According to r2SCAN+rVV10, the etch step (*Si)2(*SiBr)SiBr + Br(g) → (*Si)(*SiBr)SiBr2 + *Si• (Br• breaking the Si-Si back bond) on Si(100)(2×1)-Br, one Br atop each dimer atom (surface unit cell of 1.18 nm²) (remark: not checked against measurements; without the halogen atom's spin-orbit coupling) has an E_ads of the reactant prior to reaction (more negative = stronger binding) of -0.37 eV.
At the HSE06-D3(BJ)//r2SCAN+rVV10 level, the reaction O-HfCl3* + H2O2 → O-HfCl2(OOH)* + HCl (co-reactant's ligand exchange; following O-H* + HfCl4 → O-HfCl3* + HCl; the grafted Hf is bonded to one O and one OH of the surface) on hydroxylated α-cristobalite SiO2(101) with 4.9 single silanols per nm² (surface cell area 1.63 nm²) (remark: not checked against measurements) shows an adsorption energy before reaction, E(adsorbed) − E(separated) of -0.85 eV, a net reaction energy including product desorption, from separated reactants to separated products of 0.16 eV, a reaction energy ΔE, separated reactants → separated products, at the most favorable site found of 0.10 eV, an E(adsorbed products) − E(separated reactants), before desorption of -0.05 eV and a desorption energy of the gaseous product of 0.21 eV.